- wurtzite AlN, Be(Al)-v(N), charge +1, spin 1/2, about Cs symmetry, nucleus: Al with 4 N at 1.88 to 1.91 Å, 3.11 Å from the atom with the most spin: HSE06 (remark: the isotropic part lacks core polarization) isotropic hyperfine parameter a for ²⁷Al 6.63 MHz, axial part b of the aluminum-27 hyperfine interaction (A∥ = A_iso + 2b) 0.36 MHz